Simulation summary

At the PBEsol + Boltzmann transport with a constant mean free path level, Heusler Pd2ScAl in No. 225 (r²SCAN geometry) (remark: the same calculation in r2SCAN missed its lab check; the lattice has imaginary phonons at 295 K in one or more functionals) shows a 295 K Hall concentration (unsigned, from the mean Hall coefficient) of 4.29 ×10²² cm⁻³ and a Hall mobility per nm of mean free path at 295 K of 1.51 cm²/(V s).